Simulation summary

When OSiO* → SiO* + O* on Ru(0001) is calculated with rev-vdW-DF2 (remark: not checked against measurements), the reaction energy (each species adsorbed separately) is -0.19 eV. When the etch step (*Si)SiF3 + F2(g) → *SiF + SiF4(g) (F2 breaking the last Si-Si back bond; once the site has reacted with 2 F2; Ge in place of one of the site's Si neighbours) on Si(100)-(2×1), with one F on each dimer atom (1.18 nm² cell) is calculated with r2SCAN+rVV10 (remark: not checked against measurements), the reaction energy (from the separated reactants to the separated products) is -7.58 eV. When the reaction Ta(N(CH3)2)5(NH)* → Ta(N(CH3)2)4(NH)* + N(CH3)2* on N-terminated ε-TaN(10-11) is calculated with r2SCAN+rVV10//rev-vdW-DF2 (remark: this method puts whole depositions too far uphill), the reaction energy (each species adsorbed separately) is -2.79 eV. We ran r2SCAN+rVV10 on the reaction Si-O + H2 → Si-H + H-O of one molecule with one Si-O bond in silicon oxycarbide (amorphous, 9 at% C, 0 at% H, model formula Si₄₂C₁₀O₆₄) (single typical site: bond length 1.61 Å, Si under attack with 4 O neighbors, departing O with 2 Si neighbors and a bond angle of 121°) (remark: this method missed its lab check on reaction energies; the glass is a bond-switching model; the attacked bond doesn't fully break) and found that its reaction energy (from the free gas and the empty glass, negative if favourable) is 1.64 eV. We ran ωB97M-V//r2SCAN+rVV10 on the reaction O-H* + MoO2Cl2 → O-MoO2Cl* + HCl at a full inhibitor layer of (dimethylamino)trimethylsilane (bound by SiMe3(NMe2) + H* → SiC3H9* + C2H7N; 3.9 per nm²) on amorphous Ta₂O₅ with 4.7 OH/nm² (1.27 nm² periodic slab model) (remark: not checked against measurements; one patch of a glass that a learned potential made; the slab has a lower form) and found that its reaction energy (from the separated reactants to the separated products) is 0.92 eV. When SiOH* → OH* + Si* on Mo(110) is calculated with r2SCAN+rVV10//rev-vdW-DF2 (remark: not checked against measurements), the reaction energy (each species adsorbed separately) is -0.31 eV. When the reaction RhCl2* → RhCl* + Cl* on Rh(211) is calculated with r2SCAN+rVV10//rev-vdW-DF2 (remark: this method puts whole depositions too far uphill; the slab's lower magnetic state isn't used), the reaction energy (each species adsorbed separately) is -0.36 eV. We ran r2SCAN on r2SCAN+rVV10 geometries on the reaction Si-O + H2O → Si-OH + H-O of one molecule with one Si-O bond in ordinary-density a-SiO₂ constructed with a bond-switching algorithm (lowest-lying among such bonds considered) (remark: the same calculation in r2SCAN+rVV10 missed its lab check on reaction energies; the glass is a bond-switching model) and found that its reaction energy (from the free gas and the empty glass, negative if favourable) is -0.78 eV. When the reaction SiH2I2 → SiHI2* + H* on clean (111) facet of Cu (0.88 nm² periodic slab model) is calculated with rev-vdW-DF2//r2SCAN+rVV10 (remark: not checked against measurements), the reaction energy (from the separated reactants to the adsorbed products) is -1.21 eV. We ran RPBE//rev-vdW-DF2 on the reaction Sc(cyclo[C(CH2)CHCHCHCH])* → Sc* + cyclo[C(CH2)CHCHCHCH]* on Al/Sc-terminated Al3Sc(111) precovered with 12.1 N per nm² (periodic surface cell of 1.16 square nanometres) (remark: this method puts whole depositions too far uphill; the surface itself rearranges; the layer rearranges into a lower form than its reference; the layer rearranges into a higher form than its reference, and a lower one may exist; the layer has a lower arrangement that the search missed; may include a further rebuilding of the surface) and found that its reaction energy (each species adsorbed separately) is 0.10 eV. When the reaction Mo(CO)6 → Mo(CO)5* + CO* at a full inhibitor layer of ethanol (bound by EtOH → C2H5O* + ½ H2; 6.7 per nm²), less one molecule per cell, on bare W(110) (1.48 nm² cell) is calculated with r2SCAN+rVV10 (remark: not checked against measurements; other bonds change too; the inhibitors move aside, over an unknown barrier; the reference layer relaxed to a lower form), the reaction energy (from the separated reactants to the adsorbed products) is -2.24 eV. When decomposition of adsorbed CH₂CCCHCHCHCC to adsorbed CH₂CCCHCHCH and adsorbed C2 on Al/Ir-terminated IrAl(110) is calculated with optB88-vdW//rev-vdW-DF2 (remark: not checked against measurements), the reaction energy (each species adsorbed separately) is 0.19 eV. We ran r2SCAN+rVV10//rev-vdW-DF2 on the reaction Al(CH3CH(CH2)CH3)Cl* → Al(CH3CH(CH2)CH3)* + Cl* on Al-terminated Al3Ta(110) (remark: this method puts whole depositions too far uphill) and found that its reaction energy (each species adsorbed separately) is 0.50 eV. We ran optB88-vdW//rev-vdW-DF2 on decomposition of adsorbed CH₃CCHC to adsorbed CH₃C and adsorbed CHC on Ni/Si-terminated NiSi(111) (remark: not checked against measurements) and found that its reaction energy (each species adsorbed separately) is 0.80 eV. We ran r2SCAN+rVV10//rev-vdW-DF2 on the reaction Al(iPr-amd)(CH3)2* → Al(CH3)2* + iPr-amd* on Al-terminated θ-CuAl2(001) (iPr-amd: N,N'-diisopropylacetamidinate) (remark: this method puts whole depositions too far uphill) and found that its reaction energy (each species adsorbed separately) is -0.11 eV. When the reaction RuCl2(CO)* → RuCl2* + CO* on Al-terminated RuAl(100) is calculated with RPBE//rev-vdW-DF2 (remark: this method puts whole depositions too far uphill), the reaction energy (each species adsorbed separately) is 1.31 eV.